Computed values

Calculations on Bi$_3$In$_3$S$_7$Se in Cm with LDA (remark: doubtful: it includes the strain energy of another functional's geometry) yield a heat of formation of -0.5 eV/atom. With PET-OMat-S (machine-learned potential), we obtain for AlC$_3$Hf$_4$ in P6$_3$/mmc a heat of formation of -0.9 eV/atom. With SCAN+rVV10, we obtain for CoGa$_2$Ni$_5$ in I4/mmm (remark: doubtful: it includes the strain energy of another functional's geometry) a heat of formation of -0.2 eV/atom. Calculations on Fe$_3$NiPt$_2$ in C2/m with PET-OMat-S (machine-learned potential) yield a heat of formation of -0.1 eV/atom. With PBEsol, we obtain for Co$_3$Ge$_4$NiZr$_4$ in I$\bar{4}$2m a heat of formation of -0.8 eV/atom. Calculations on CeNiSb$_2$ in P4/nmm with PBEsol yield a heat of formation of -0.7 eV/atom. With MACE-MPA-0 (machine-learned potential), we obtain for La$_3$Ni$_2$Si$_3$ in Cmcm a heat of formation of -0.7 eV/atom. Calculations on CoFe$_3$Ni$_{12}$ in Amm2 with HSE06 (remark: doubtful: it includes the strain energy of another functional's geometry) yield a heat of formation of -0.2 eV/atom.